{"formula": "Si: silicon with 1 F, 1 Sb and 1 Si added, structure 2b91be", "xc": "r2SCAN", "E_rel (start = 0) [eV]": -1.63}
{"formula": "HfO2: polar orthorhombic HfO2 with 2 O, 1 Zr and 2 H added, and 1 Hf removed, in charge state +2, structure f0a382", "xc": "PBEsol", "E_rel (start = 0) [eV]": -0.34}